## clean ruthenium (0001) surface, reaction MoO2(acac)2 → MoO2(acac)* + acac* (MoO2(acac)2 = bis(acetylacetonato)dioxomolybdenum), at a gas pressure of 10 Pa, in a 1.57 nm² simulation cell
transition-state theory on rev-vdW-DF2//r2SCAN+rVV10 results
remark: this method missed its lab check on sticking probabilities; a bond of the adsorbed molecule is much longer than in the gas; a higher saddle may lie on the way; an unconfirmed saddle; with estimated vibrations
log10 of the net rate per site in s⁻¹ at 150 °C, ignoring competing reactions: 4.1
log10 of the net rate per site in s⁻¹ at 250 °C, ignoring competing reactions: 3.8
log10 of the net rate per site in s⁻¹ at 350 °C, ignoring competing reactions: 3.3
log10 of the net rate per site in s⁻¹ at 450 °C, ignoring competing reactions: 2.9

## amorphous HfO$_{2}$ with 6.7 OH/nm², Si2H6 adsorbed, at a gas pressure of 10 Pa, in a 1.19 nm² simulation cell
transition-state theory on optB88-vdW//r2SCAN+rVV10 results
remark: not checked against measurements; one patch of a glass that a learned potential made
log10(equilibrium coverage) of the molecularly adsorbed species at 250 °C, as a fraction of sites and with reactions neglected: -5.2

## clean copper (111) surface, reaction MoO2(acac)2 → MoO(acac)2* + O* (MoO2(acac)2 = bis(acetylacetonato)dioxomolybdenum), lateral cell area: 1.48 nm²
rev-vdW-DF2//r2SCAN+rVV10 results
remark: not checked against measurements
reaction energy from the separated reactants to the adsorbed products: -0.39 eV

## bare TiN(100), reaction Ru(tmm)(CO)3 → Ru(tmm)(CO)2* + CO* (Ru(tmm)(CO)3 = tricarbonyl(trimethylenemethane)ruthenium) at a full inhibitor layer of butanoic acid (bound by nPrCOOH → C4H7O2* + ½ H2; 5.6 per nm²), less one molecule per cell,, 1.78 nm² cell, gas at 10 Pa
transition-state theory on rev-vdW-DF2//r2SCAN+rVV10 results
remark: not checked against measurements; a higher saddle may lie on the way; from a constrained structure, not a true saddle; its electronic state is in doubt; with estimated vibrations
E$_{a}$(from adsorbed state, 250 °C) in the Arrhenius rate law: 2.76 eV
lg(k/s⁻¹) for the reaction starting from the adsorbed state, 250 °C: -15.3
log10 of the backward rate constant (s⁻¹) at 250 °C: -6.1

## methylated a-SiO$_{2}$ (SiOCH model) with 2.8 Si-CH$_{3}$ and 1.4 OH per nm², dicobalt hexacarbonyl tert-butylacetylene adsorbed on a full inhibitor layer of (dimethylamino)trimethylsilane (bound by SiMe3(NMe2) + H* → SiC3H9* + C2H7N; 0.7 per nm²), at a gas pressure of 10 Pa, in a 1.45 nm² simulation cell
transition-state theory on HSE06-D3(BJ)//r2SCAN+rVV10 results
remark: not checked against measurements; one patch of a glass that a learned potential made; the slab may have a lower form; with estimated vibrations
log10(equilibrium coverage) of the molecularly adsorbed species at 250 °C, as a fraction of sites and with reactions neglected: -7.8

## clean tungsten (110) surface, reaction [C4H9S]* + WOCl4 → Cl* + [C4H9S]WOCl3 at a full inhibitor layer of butanethiol (bound by BuSH → C4H9S* + ½ H2; 6.1 per nm²), less one molecule per cell,, at a gas pressure of 10 Pa, in a 1.48 nm² simulation cell
transition-state theory on rev-vdW-DF2//r2SCAN+rVV10 results
remark: not checked against measurements; from a constrained structure, not a true saddle; the adsorbed precursor is ionized, so this holds only at about one per cell; the reference layer relaxed to a lower form; the top may be a constrained point on the way into the layer; with estimated vibrations
log10 of the net rate per site in s⁻¹ at 250 °C, ignoring competing reactions: -4.5
log10 of the net rate per site in s⁻¹ at 400 °C, ignoring competing reactions: -2.0
log10 of the net rate per site in s⁻¹ at 550 °C, ignoring competing reactions: -0.6